{"compound": "reduced-density amorphous InGaZnO4 (ρ = 5.24 g cm⁻³)", "system": "Ga atom (neighbours O at 1.82, 1.84, 1.87 and 1.89 Å; nearest metal Zn at 3.11 Å), quenched sample no. 7, free of defects", "method": "r2SCAN ΔSCF", "remark": "not checked against measurements; a learned potential made the glass", "core-electron binding energy shift ΔCEBE of Ga 2p from the Ga mean in the defect-free film [eV]": 0.08}
{"compound": "a-Ga2O3", "system": "Ga atom (with a share of the trapped electrons; neighbours O at 1.86, 1.90 and 1.98 Å; nearest metal Ga at 2.40 Å; 2.73 Å from the defect) at interstitial H (charge -1; as a hydroxyl; nearest metals Ga at 2.5 Å, Ga at 2.5 Å, Ga at 2.6 Å, Ga at 2.7 Å and Ga at 2.7 Å)", "method": "LAK ΔSCF on r2SCAN geometries", "remark": "not checked against measurements; a learned potential made the glass; metals trap two of the electrons, and in HSE06 such forms are almost never as stable as charge +1; includes a lasting rearrangement of the glass; without the cell's charged background, about 0.2 eV higher per unit of positive charge", "core-electron binding energy shift ΔCEBE of Ga 2p from the Ga mean in the defect-free film [eV]": -0.43}